{"compound": "tetragonal VMoNi8", "space_group": "No. 83", "method": "r2SCAN+rVV10", "formation enthalpy [eV atom⁻¹]": -0.09}
{"compound": "FeIn2SnO6", "space_group": "R3", "method": "DFT (PBEsol)", "formation enthalpy [eV atom⁻¹]": -1.47}
{"compound": "rhombohedral Ca2AgPt3", "space_group": "No. 166", "method": "DFT (PBEsol)", "formation enthalpy [eV atom⁻¹]": -0.75}
{"compound": "hexagonal TiIrGe", "space_group": "No. 189", "method": "MACE-MPA-0 (machine-learned potential)", "formation enthalpy [eV atom⁻¹]": -0.69}
{"compound": "orthorhombic La2Ag3Ni", "space_group": "No. 25", "method": "SevenNet-0 (machine-learned potential)", "formation enthalpy [eV atom⁻¹]": -0.27}
{"compound": "La4Zn2Al", "space_group": "R-3m", "method": "AM05", "remark": "doubtful: it includes the strain energy of another functional's geometry", "formation enthalpy [eV atom⁻¹]": -0.17}
{"compound": "tetragonal Ta3Ru4Ti", "space_group": "No. 139", "method": "hybrid DFT (HSE06)", "formation enthalpy [eV atom⁻¹]": -0.60}
{"compound": "trigonal Mg3HfCo8", "space_group": "No. 156", "method": "DFT (PBEsol)", "formation enthalpy [eV atom⁻¹]": -0.12}
{"compound": "tetragonal VCu8", "space_group": "No. 139", "method": "DFT (r2SCAN)", "formation enthalpy [eV atom⁻¹]": 0.09}
{"compound": "SrCo3B", "space_group": "Imma", "method": "DFT (r2SCAN)", "formation enthalpy [eV atom⁻¹]": 0.06}
{"compound": "NpTeO5", "system": "sheet", "method": "DFT (r2SCAN)", "formation enthalpy [eV atom⁻¹]": -2.13}
{"compound": "orthorhombic Ca4MgTe4S", "space_group": "No. 71", "method": "DFT (r2SCAN)", "formation enthalpy [eV atom⁻¹]": -1.79}